tetragonal NaRuSi (space group P4/nmm, tetragonal); r2SCAN; magnetization M 0.00 μB per atom
triclinic LiGdHg$_{22}$Cd$_{8}$S$_{32}$ (space group P1, triclinic); r²SCAN+rVV10; bulk elastic modulus 59 GPa
triclinic Ni$_{8}$OSe$_{15}$ (space group P1, triclinic); r2SCAN; volume per atom 18.2 Å³ per atom
HgZn4TeSe4 (space group Imm2); r²SCAN+rVV10; volume per atom 24.6 Å³ per atom
Cu4CdZnGe2O8 (space group Pbcm), (110) surface; r2SCAN; surface energy γ 0.86 J/m^2
Ba2AgBi (space group Fm-3m), neutral Ag vacancy; r²SCAN+rVV10 (remark: unsure); vacancy-induced change in total magnetic moment 0.00 μB
triclinic Nd$_{8}$PoO$_{3}$(AsO$_{4}$)$_{7}$F (space group P1, triclinic); r2SCAN; volume per atom 13.5 Å³ per atom
DyGaO3 (space group Pnma), (100) surface; r2SCAN; surface energy γ 1.48 J/m^2
rhombohedral ThPaC$_{2}$ (space group R$\bar{3}$m, rhombohedral); r²SCAN+rVV10; modulus of rigidity 82 GPa; Young's modulus 210 GPa
TlBa4Mo5O20 (space group I41/a); r²SCAN+U; volume per atom 16.3 Å³ per atom
tetragonal Ca$_{7}$Re$_{8}$O$_{32}$ (space group P$\bar{4}$, tetragonal); r2SCAN; volume per atom 13.5 Å³ per atom
Nb3V2Ge3C (space group P63/mcm); r²SCAN+rVV10; largest local moment 1.15 μB; spontaneous magnetization 0.00 T; magnitude of the spin polarisation of the Fermi-level density of states 0.00 %; energy advantage of parallel spin alignment over the best alternative arrangement -26 meV per magnetic atom
triclinic Hf$_{4}$As$_{8}$O$_{27}$ (space group P1, triclinic); r2SCAN; modulus of rigidity 30 GPa; Young's modulus 63 GPa
hexagonal NaSr$_{2}$YCu$_{2}$Zn$_{2}$ (space group P$\bar{6}$m2, hexagonal); r²SCAN+rVV10; density 3.97 g cm⁻³; decomposition energy ΔE$_{d}$ (compound minus competing phases) 32 meV per atom; E$_{coh}$ per atom 2.79 eV/atom; total density of states (TDOS) at E$_{F}$ 0.60 per eV per atom
Y2MgRh2 (space group P4/mbm); PBEsol; magnetization M 0.00 μB per atom
K2NbMo7S16 (space group P1); r2SCAN; density 3.69 g cm⁻³; E$_{coh}$ per atom 4.66 eV/atom
tetragonal MgGaAl$_{2}$ (space group P4/mmm, tetragonal); r2SCAN; calculated bandgap energy 0.00 eV
SrMgCdP2 (space group P21/c); HSE06 with spin-orbit coupling; calculated bandgap energy 1.90 eV
orthorhombic Hf$_{3}$AlN(011) (space group Cmcm, orthorhombic); r2SCAN; work function 3.76 eV
rhombohedral magnesium carbonate (MgCO$_{3}$) (space group R32, rhombohedral), (10$\bar{1}$1) facet; r²SCAN+rVV10 (remark: from the mean of two faces 0.4 eV apart); E$_{vac}$ − E$_{VBM}$ (semilocal DFT) 7.50 eV; EA (semi-local DFT) 1.78 eV
hexagonal Zr$_{3}$Ta$_{2}$Zn$_{3}$C(10$\bar{1}$0) (space group P6$_{3}$/mcm, hexagonal); PBEsol; surface energy γ 2.05 J/m^2
monoclinic Ba$_{6}$ZrTi$_{4}$TaN$_{12}$(100) (space group P2$_{1}$/m, monoclinic); r2SCAN; molecular CH$_{4}$ adsorption energy (DFT, r2SCAN) -0.12 eV
NaCo₃O₆ (space group Cmcm); r2SCAN; bulk elastic modulus 79 GPa
Fe2GeO5 (space group Pnma); PBEsol; modulus of rigidity 47 GPa; Young's modulus 125 GPa
tetragonal Y$_{2}$W$_{5}$O$_{2}$(107) (space group I4/mmm, tetragonal); r²SCAN+rVV10; work function 3.96 eV
CuMg2AlTe4 (space group I-4); r2SCAN; modulus of rigidity 19 GPa; Young's modulus 49 GPa
tetragonal NdNiGa (space group P4/nmm, tetragonal); r2SCAN; volume per atom 20.2 Å³ per atom
monoclinic Li$_{2}$MgSnS$_{4}$ (space group Pc, monoclinic); HSE06; calculated minimum vertical gap between the valence and conduction bands 3.67 eV; calculated energy gap including spin-orbit interaction 3.65 eV
Ti6Re2Os3Hg5 (space group P4/mmm); r²SCAN+rVV10; average surface energy of the equilibrium crystal shape 1.09 J/m^2; area fraction of the dominant facet family in the Wulff shape 66 %; flatness of the minimum-surface-energy crystal shape 3.78; particle elongation (Gibbs–Wulff construction) 1; ECS sphericity 0.69; formation energy at a particle size of 5 nm -0.204 eV/atom
rhombohedral Cs$_{3}$Hf$_{12}$N$_{16}$ (space group R$\bar{3}$m, rhombohedral); r²SCAN+rVV10; calculated bandgap energy 0.00 eV
CoRuGa2 (space group Fm-3m), (110) surface; r2SCAN; surface energy γ 1.70 J/m^2
rhombohedral Li$_{3}$Mn$_{3}$O$_{8}$ (space group R$\bar{3}$m, rhombohedral), V$_{O}$ (q = 0) center; r2SCAN; vacancy-induced change in total magnetic moment 2 μB